DFT results

PET-OMAD-S (machine-learned potential) gives W substituting for Zr in C15 ZrCr2 in Fd-3m (1 in 8) a substitution energy E_sub of 0.36 eV.

r2SCAN gives a neutral Mg-on-Pt antisite in Mg2Pt6B in Fm-3m (36-atom cell, from the pure elements) a formation energy of -0.92 eV.

rSCAN gives tetragonal CdIn2SiAs4 in I-42m, #121 (remark: doubtful: it includes the strain energy of another functional's geometry) a heat of formation of -0.29 eV per atom.

r²SCAN+rVV10 gives In8MgSe7 in P3m1 (far pair) (remark: doubtful) a defect–defect interaction energy (negative if attractive) of -1.284 eV.

BLYP gives trigonal BaYCu2Ge2 in P-3m1, #164 a N(E) within ~0.4 eV of E_F of 0.431 states/eV per atom.

PBEsol gives Ti2TaSb in P4/mmm a heat of formation of -0.36 eV per atom.

PET-OMAD-S (machine-learned potential) gives monoclinic La4PdPSe2 in P2/m, #10 a K_0 of 67 GPa.

HSE06 gives the rhombohedral MgY2GeO6 (11-20) surface in R-3, #148 (8.1 Å thick) an average distance from each atom to its closest neighbor of 1.945 angstrom, a separation of the film's two opposite outermost atomic planes of 7.321 angstrom and a minimum nearest-neighbour distance of 1.798 angstrom.

PBEsol+DMFT predicts that MnRu5Ga4 in P4/mmm has a calculated bandgap of 0.00 eV.

PBEsol predicts that a neutral Zn monovacancy in tetragonal BaZn2Ga6 in P4/mmm, #123 (36-atom host supercell) has a mean radial displacement of the defect's first coordination shell (positive outward) of -0.114 angstrom and a maximum change in position of a host atom of 0.185 angstrom.

sX-LDA gives the (110) surface of Pb2Sn2SSe3 in P4mm (6.0 Å film) a calculated bandgap of 1.25 eV.

r2SCAN gives the orthorhombic Pt4Sn (001) surface in Imma, #74 (7.3 Å thick) a vacuum work function of 4.99 eV.

MACE-MPA-0 (machine-learned potential) gives tetragonal La2PtN2 in I4/mmm, #139 a K_0 of 93 GPa.

PBEsol predicts that the (100) surface of Co4Ni8Cu in C2/m (11.6 Å film) has a net spin moment of 0.93 μB per atom.

optB88-vdW predicts that a Cu dopant on a Zn site in rhombohedral La2Rh3Zn in R-3m, #166 (substituted fraction x = 1/4) has a N(E) within ~0.4 eV of E_F of 0.499 states/eV per atom.

PBEsol+DMFT predicts that Pd substituting for Al in WAlO4 in C2/m (1 in 8) has a largest long-lived d-shell local moment in the paramagnetic state of 0.733 μ_B and a largest instantaneous d-electron local moment of 1.229 μ_B.